Task: estimate the optB88-vdW result for AgAuGa2Te4 (P1) (remark: doubtful: the gap is so narrow that the bands may be crossed or inverted).
Answer: calculated band-gap energy 0.1 eV

Q: What does MACE-MPA-0+D3(BJ) (machine-learned potential) give for In2BP3 (Imm2, No. 44)?
A: The lowest Γ-point phonon frequency excluding acoustic modes (imaginary reported as negative) is 59.25 1/cm.

Q: What does r²SCAN give for CdCN2 (R-3m) (-1.5% uniaxial strain along [11-20]) (remark: without LO-TO splitting)?
A: The highest Γ-point phonon frequency is 2046 1/cm.

Q: What does r²SCAN give for AuCuSc10 (I4/mmm, No. 139)?
A: The lowest Γ-point phonon frequency excluding acoustic modes (imaginary reported as negative) is 50.91 1/cm.

Q: What does r2SCAN+D3(BJ) give for Ga4PAsSb2 (Pmm2, No. 25)?
A: The E_form is -0.3 eV atom⁻¹.

Task: estimate the LDA result for Mo3Fe3Ge2 (R32, No. 155).
Answer: calculated band-gap energy 0.0 eV

Task: estimate the vdW-DF2 result for SnGe3Pb6 (I-4m2, No. 119).
Answer: V/N 41 Å³ per atom

Q: What does N12 give for Be4Se3O (P-43m)?
A: The calculated band-gap energy is 1.6 eV.